When Au3Li7 (C2/m) is calculated with PBEsol, the B_0 is 41 GPa.
We ran revPBE0 on In5AlSb3As3 (P3m1) and found that its computed bandgap energy is 0.75 eV.
When CoNiSn (P-62m) is calculated with MACE-MPA-0 (machine-learned potential), the Voigt–Reuss–Hill shear modulus is 37.86 GPa, the Young's modulus E in the Hill approximation is 104.2 GPa, the c11 is 203.5 GPa, the c12 is 145.2 GPa, the c13 is 102.6 GPa and the c33 is 171.6 GPa.
When Ag2Sb2MnTe6 (C2/m) is calculated with PBEsol, the min. optical phonon freq. at Γ (imag. as negative) is 36.10 cm⁻¹.